r2SCAN gives orthorhombic MnNi2O4 (Cmmm) a theoretical density of 5.60 g/cm^3, an energy above the convex hull of competing phases of 37 meV/atom and a cohesion energy of 4.96 eV atom⁻¹. r2SCAN predicts that Cs3InSe3 (P63/m) has a maximum phonon frequency ω_max at the Gamma point (no NAC) of 240 cm⁻¹, a position of the strongest IR band of 240 cm⁻¹, a ratio of strongest-line to total infrared intensity (I_max/I_tot) of 49 %, an IIR of the most intense line of 281 km/mol per formula unit and a volume-normalized sum of all IR mode intensities of 1.66 km/mol per Å³.